DFT results

Q: What does PBEsol ΔSCF on r2SCAN+rVV10 geometries give for an F atom (bonded to 3 Zn of the surface) of reacted HF (split into F (on Zn) and H (on O)) on fluorinated wurtzite ZnO(10-10), with 11.9 F per nm² (coverage 0.75 per nm²) (remark: its lab check passed, but had no case like this; the surface is metastable, as it has a lower form; other products may be lower)?
A: The F 1s BE (vs. E$_{vac}$ of the adsorbate-free surface, one-point calibration to experiment) is 691.33 eV.